{"compound": "Zr2CS", "space_group": "R-3m", "method": "r2SCAN", "formation energy per atom [eV atom⁻¹]": -1.5}